SrNiLiGa [R3m] | r²SCAN | atomic volume 21 Å^3/atom
La-Ni-Ga compound LaNiGa₃ [I4mm, tetragonal] | r²SCAN | atomic volume 19 Å^3/atom
BrHfI₅K₂ [I4mm, tetragonal] | r²SCAN | lowest ω_opt(Γ) (< 0 if imaginary) -30.98 cm-1 | mean clamped-ion dielectric constant 3.717 | directionally averaged long-wavelength refractive index 1.928 | birefringence Δn (ne − no) -0.035
Mg2SiS4 [I-42m] | SevenNet-0+D3(BJ) (machine-learned potential) | atomic volume 22 Å^3/atom